Simulation summary

According to rev-vdW-DF2//r2SCAN+rVV10, the reaction BH2* + H* → BH* + H2(g) (elimination from an adsorbed fragment; the group's H leaves with the other site's H) at two neighbouring atoms of a step's edge (Si-BH2 and Si-H) on otherwise H-terminated Si(001)-(2×1) with nonrebonded SB steps (4.73 nm² cell) (remark: not checked against measurements; a spin crossing wasn't calculated; other bonds change too; the path's product lies well above the lowest) has a reverse barrier (from the adsorbed products) of 0.08 eV.
According to HSE06-D3(BJ)//r2SCAN+rVV10 with a CCSD(T) cluster correction, the etch step (*N)2(*NH)SiCl + HF(g) + NH3(g) → (*N)2SiClF + *NH2 + NH3(g) (HF breaking the Si-N back bond (to *NH), with NH3 as the proton's relay) on β-Si3N4(0001) with 6.0 × 10¹⁴ Cl/cm² and 6.0 × 10¹⁴ NH/cm² (1.50 nm² cell) (remark: not checked against measurements) has a co-adsorption energy of both molecules before reaction (negative if bound) of -0.72 eV.
At the PBEsol on HSE06 geometries level, F on O's site next to Hf on Zr's site in monoclinic ZrO2 (P21/c) (charge 0, spin 1/2, on the O site with 3 Zr at a mean 2.09 Å, about C1 symmetry, nucleus: Zr with 6 O at 2.12 to 2.26 Å and 1 F at 2.23 Å, with the most spin) (remark: not checked against measurements) shows a quadrupole coupling eQVzz/h of ⁹¹Zr of -36.0 MHz.
According to r2SCAN+rVV10, the reaction B-C + HBr → B-Br + H-C of one molecule with one B-C bond in SiBCN glass (H atomic fraction 8%, model stoichiometry Si28B24N54C8H10) (at one 1.57 Å bond picked as typical, with the attacked B bonded to 2 N and 1 C, and the leaving C to 2 B and 2 Si at angles of 108°, 113° and 114° to the bond) (remark: barely checked against measurements; the glass is a bond-switching model; other bonds change too; this glass's gap and easiest reactions may be those of defects; probably about 0.2 eV too low, to judge by coupled cluster on molecules) has a transition-state energy (relative to the free gas and the empty glass) of 3.60 eV and an activation barrier (from the molecule's lowest state beside the bond) of 1.41 eV.